Within SevenNet-l3i5 (machine-learned potential), ScAgCuGa [F-43m, no. 216] is found to have a modulus of rigidity (Hill average) of 11.54 GPa, an isotropic Young's modulus in the Voigt–Reuss–Hill (VRH) scheme of 33.31 GPa, a c11 of 102.4 GPa, a c12 of 94.54 GPa, a c44 of 22.77 GPa and a ν (Hill average) of 0.443.
Within PET-OMAD-S+D3(BJ) (machine-learned potential), Mg6Se5O [P31m, no. 157] is found to have a modulus of rigidity (Hill average) of 16.56 GPa, an isotropic Young's modulus in the Voigt–Reuss–Hill (VRH) scheme of 45.34 GPa, an ω_max(Γ) of the simulation cell of 494.6 cm^-1, a ν (Hill average) of 0.369, a polycrystalline longitudinal sound velocity of 4.794 km s⁻¹ and a transverse sound velocity v_t of the polycrystalline aggregate of 2.185 km s⁻¹.